Simulation summary

crystal & space group & method & minimum optical phonon frequency ω$_{min}$ at the Γ point (imaginary modes negative) [cm^-1] \\
\hline
ordered GaTe$_{0.5}$Se$_{0.5}$ & R3m, #160 & MACE-MPA-0+D3(BJ) (machine-learned potential) & 51.16 \\